DFT results

According to HSE06, substitutional sulfur adjacent to substitutional carbon in Ge (at the measured lattice, charge +1, spin 1/2, about C3v symmetry, nucleus: Ge with 4 Ge at 2.45 Å, 5.76 Å from the atom with the most spin, mean of 3 alike) (remark: the isotropic part lacks core polarization) has an a_iso(⁷³Ge) of -3.59 MHz and a uniaxial part (A∥ − A_iso)/2 of the Ge-73 hyperfine tensor of -0.90 MHz.